Simulation summary

At the ωB97X-D3(BJ) level, the gas-phase ligand exchange B(CH3)3 + SiH2Cl2 → BCl(CH3)2 + SiH2ClCH3 shows a B-Cl distance (new bond in the first product) of 1.78 Å, a B-Cl Mayer bond order (new bond in the first product) of 1.27, a Hirshfeld charge on the B in the first product of 0.20 e, a Si-C distance (new bond in the second product) of 1.86 Å, a Si-C Mayer bond order (new bond in the second product) of 1.13 and a Hirshfeld charge on the Si in the second product of 0.35 e.
At the ωB97X-D3(BJ) level, BF₃ + AlCl₃ → BClF₂ + AlCl₂F (gas-phase ligand exchange) shows a B-Cl distance (new bond in the first product) of 1.74 Å, a B-Cl Mayer bond order (new bond in the first product) of 1.30, a Hirshfeld charge on the B in the first product of 0.34 e, a Al-F distance (new bond in the second product) of 1.64 Å, a Al-F Mayer bond order (new bond in the second product) of 1.15 and a Hirshfeld charge on the Al in the second product of 0.64 e.
According to ωB97X-D3(BJ), a reaction intermediate of WO₂Cl₂ + BH₃ → WH(O)₂Cl + BH₂Cl (ligand exchange, gas phase) (singlet, whose only reacting bonds are the old W-Cl and the new W-H, off the path) has a B-Cl distance (bond that the reaction forms) of 4.24 Å and a B-Cl Mayer bond order (bond that the reaction forms) of 0.00.
According to ωB97X-D3(BJ), gaseous BCl2(NH3)⁺ (singlet, cation of: amminedichloroboron) has a B-Cl distance (center to ligand) of 1.699 Å, a B-N distance of 1.569 Å, a Cl-B-Cl angle of 128 degrees and a Cl-B-N angle of 116 degrees.
According to ωB97X-D3(BJ), gaseous BCl(OtBu)⁺ (singlet, cation of: (tert-butoxo)chloroboron) has a B-Cl distance of 1.645 Å, a B-O distance of 1.219 Å and a Cl-B-O angle of 180 degrees.